Calculated properties

When ZrPd4Au3 [I4/mmm] is calculated with r2SCAN meta-GGA, the DOS at the Fermi level is 0.47 per eV per atom. We ran r2SCAN meta-GGA on NbV4In [F-43m] and found that its DOS at the Fermi level is 1.15 per eV per atom. When Fe3Co4 [R-3m] is calculated with r2SCAN meta-GGA, the DOS at the Fermi level is 0.46 per eV per atom. We ran r2SCAN meta-GGA on Y4Rh3Ir [P4/mmm] and found that its DOS at the Fermi level is 0.35 per eV per atom. We ran r2SCAN meta-GGA on Fe5Rh4Pd [P4/mmm] and found that its DOS at the Fermi level is 0.90 per eV per atom. When Rh4Sn5 [Fmmm] is calculated with r2SCAN meta-GGA, the DOS at the Fermi level is 0.33 per eV per atom. When TiRhIrIn [I-4m2] is calculated with r2SCAN meta-GGA, the DOS at the Fermi level is 0.28 per eV per atom. When Ba2MgAg4In3 [P-4m2] is calculated with r2SCAN meta-GGA, the DOS at the Fermi level is 0.70 per eV per atom. When Y2MgGa3 [Fmmm] is calculated with r2SCAN meta-GGA, the DOS at the Fermi level is 0.43 per eV per atom. We ran r2SCAN meta-GGA on BaLaIn2 [P4/mmm] and found that its DOS at the Fermi level is 0.54 per eV per atom. We ran r2SCAN meta-GGA on La12InGa5 [Immm] and found that its DOS at the Fermi level is 0.87 per eV per atom. We ran r²SCAN+U on CrO2 (chromium(IV) oxide) [Pnma] and found that its DOS at the Fermi level is 0.14 per eV per atom. When Ba4Y2Cu5PdO14 [Pmmm] is calculated with r²SCAN+U, the DOS at the Fermi level is 0.28 per eV per atom. When YZr5Zn6 [Immm] is calculated with r2SCAN meta-GGA, the DOS at the Fermi level is 0.54 per eV per atom. We ran r2SCAN meta-GGA on Ti2NbAlB8 [P6/mmm] and found that its DOS at the Fermi level is 0.22 per eV per atom. When Sc2Ge [P4/nmm] is calculated with r2SCAN meta-GGA, the DOS at the Fermi level is 0.55 per eV per atom.